DFT results

[HSE06 ΔSCF on r2SCAN geometries] gallium nitride (GaN), Re dopant on a Ga site (Re_Ga), charge +4, atom: Ga with 4 N at 1.90 to 2.14 Å, 3.3 Å from the defect (remark: such values missed their lab check, which had only other elements): ΔEB(Ga 2p) relative to the perfect crystal = 1.85 eV
[RPBE on rescaled r2SCAN geometries] niobium silicide (NbSi2) (P6_222, #180), P in an interstitial position (P_i), in equilibrium with PH3 and H2 at 1 bar each, compound phases excluded (remark: not checked against measurements): log₁₀ ceq (dissolved P atoms per host atom, T = 100 °C) = -42.1, log₁₀ ceq (dissolved P atoms per host atom, T = 400 °C) = -23.3, log₁₀ ceq (dissolved P atoms per host atom, T = 800 °C) = -14.4
[HSE06 on r2SCAN+rVV10 geometries] ilmenite polymorph of RbNbO3, at zero stress (remark: not checked against measurements; the perovskite cell is probably only metastable; the ilmenite-type cell's phonons weren't tested): energy above the perovskite phase = -271.9 meV per formula unit
[HSE06//r2SCAN+rVV10] I-covered Si(111) at 3.9 I atoms/nm², starting from the clean (2×2) reconstruction with adatoms and rest atoms, reaction HI(g) → I(surface) + 1/2 H2(g), periodic surface cell, 1.53 nm² in area (remark: r2SCAN+rVV10 missed its lab check on metals; a rebuilt layer, which a real surface needn't reach): average reaction energy from zero to this coverage = -1.82 eV
[DD-RSH-CAM] zinc-blende ZnS, Rh dopant on a Zn site (Rh_Zn) (remark: less sure for a partly filled d or f shell): E(+/0) - E_VBM = 0.57 eV, E_CBM - E(+/0) = 3.52 eV, E(0/-) - E_VBM = 2.86 eV, E_CBM - E(0/-) = 1.24 eV
[ωB97M-V/SMD//B3LYP-D4] intermediate in the aqueous oxidation of the Si-Si bond of SiH(SiH3)(OH)-SiH3 (a cluster model of silicon) by H2O2 with NH3, 3 further explicit waters, etchant at 1 mol/L, its parts already together, multistep oxidation; at this point: adduct: WBI(Si–Si_leaving) = 0.91, IAO charge on the central Si atom = 0.71 e, IAO charge on the leaving Si = 0.32 e
[rev-vdW-DF2//r2SCAN+rVV10] fluorinated alpha-Al2O3(0001), 10.2 F/nm², reaction Al(OiPr)3* → Al vacancy + Al(OiPr)3(g) at a top Al atom (originally bonded to 3 F and 3 O), restructured surface, 1.37 nm² supercell (remark: not checked against measurements; the surface has many rebuilt forms, and lower ones may exist): energy to desorb the etch product = 6.48 eV
[DD-PBE0 on HSE06 geometries] rutile SnO2 (P4_2/mnm, #136), Al–Al complex (Al_Sn–Al_Sn), charge 0, spin 1, about C1 symmetry, nucleus: Sn with 6 O at 2.02 to 2.23 Å, 3.74 Å from the atom with the most spin: Voronoi spin population of the atom = -0.006 electrons
[B3LYP-D4/C-PCM] intermediate 2 of the aqueous TaO(OH)2-OTaO(OH)2 + H3PO4 reaction (Ta-O bond breaking, cluster model of Ta2O5), 1 further explicit water, etchant at 1 mol/L, a path on which the metal first binds the new group; at this point: with the bond whole and a new group other than water on the metal: d(Ta–O) for the bond to the leaving group = 2.042 angstrom
[ωB97X-D3(BJ)] gas-phase reaction MoOF4 + Si(NH2)4 → Mo(NHSi(NH2)3)(OH)F4, second reactant: a molecular model of an amino group; surface modeled: silicon nitride (remark: the new group bends back onto the metal, which a surface may not allow; a species has a lower, rearranged form): Hirshfeld charge on Mo in the product = 0.99 e
[TASK on r2SCAN geometries] Zn-doped Ge (Fd-3m, 3.4×10²⁰ cm⁻³, 0.781 at.% substitutional Zn), periodic neutral impurities, r2SCAN lattice of the undoped host, spin-orbit coupling neglected, conduction band minimum taken at the L point (remark: the same calculation in HSE06 missed its lab check): BM shift (undoped host, RBA, same hole density p) = 0.671 eV, Drude effective mass for an equal density of holes in the rigid bands of the undoped host = 0.267 m_0, unscreened plasma energy of the undoped host in the rigid-band approximation at the same hole concentration = 1.88 eV
[HSE06 on r2SCAN geometries] am-Ga2O3, Ga atom (bonded to 5 O; 3.79 Å from the defect) at an O vacancy holding one H (charge +1; as H on metal; the missing O was bonded to 3 Ga; nearest metals Ga at 1.8 Å, Ga at 2.2 Å, Ga at 2.3 Å, Ga at 3.1 Å and Ga at 3.6 Å) (remark: such values missed their lab check; a learned potential made the glass): NQCC C_Q for Ga-71 = 12.1 MHz
[DD-PBE0 on HSE06 geometries] 3C-SiC (F-43m, #216), Mn dopant on a Si site (Mn_Si), 3C polytype, charge +1, spin 1, about Td symmetry, nucleus: Si with 4 C at 1.88 to 1.89 Å, 4.36 Å from the atom with the most spin, mean of 6 alike (remark: may be spin-contaminated): Voronoi spin population of the atom = 0.000 electrons
[r2SCAN+rVV10] Ge(111) with a single hydrogen atom chemisorbed on each first-layer germanium atom, etch step (*Ge)SiI3 + H(g) → *Ge• + SiHI3(g) (H• breaking the last Si-Ge back bond, from the Si side), simulation box with 1.25 nm² in-plane area (remark: a state is metallic, and so sensitive to the k-mesh): zero-point correction to the activation barrier (from the start of the path) = -0.02 eV
[r2SCAN on r2SCAN+rVV10 geometries] amorphous Si36F8O68 representing fluorosilicate glass (SiOF) with 7 at.% F, reaction Si-F + H2S → Si-SH + HF of one molecule with one Si-F bond, at one Si–F bond of length 1.58 Å chosen for a low saddle-point energy, with nearest neighbours 1 F and 3 O for the attacked atom and 1 Si for the leaving atom (remark: barely checked against measurements; the glass is a bond-switching model; probably about 0.2 eV too low, to judge by coupled cluster on molecules): TS energy (relative to the isolated molecule and bare glass) = 1.81 eV, activation energy relative to the molecule's lowest-energy state next to the bond = 2.03 eV
[rev-vdW-DF2] the reaction Rh(acac)3* → Rh(CH3C(O)CHC(CH2)O)(acac)2* + H* on Rh(211) precovered with 5.6 O per nm², 1.78 nm² cell, acac: acetylacetonate (remark: this method missed its lab check on clean surfaces' barriers; any barrier to entering the layer is left out): apparent activation energy relative to the gas-phase reactant = -0.94 eV